r²SCAN+U run on VP2O7 in Fdd2 (remark: without scattering by spins) finished: a-axis lattice thermal conductivity κ_lat at 600 K (r2SCAN+U, phonon BTE) = 1.64 W m-1 K-1, r2SCAN+U phonon thermal conductivity in the b direction at 600 K from the Boltzmann transport equation = 1.83 W m-1 K-1, lattice thermal conductivity along the c axis at 600 K (BTE, r2SCAN+U) = 1.81 W m-1 K-1, r2SCAN+U Boltzmann-transport lattice thermal conductivity κl along the highest-κ direction at 600 K = 1.83 W m-1 K-1, average κL at 600 K without isotope scattering (r2SCAN+U, phonon BTE) = 1.76 W m-1 K-1
AMSET without the carriers' screening of phonons (r²SCAN's bands fitted to HSE06's, with spin-orbit coupling) run on stannite Cu2ZnSiTe4 in I-42m, temperature: 900, bands: hse06, carriers: electrons, doping: 19 finished: polar optical phonon scattering rate of electrons in the pure crystal at 900 K = 41.3 per ps, n-type Seebeck coefficient S (10¹⁹ cm⁻³, 900 K, AMSET) = -330 μV/K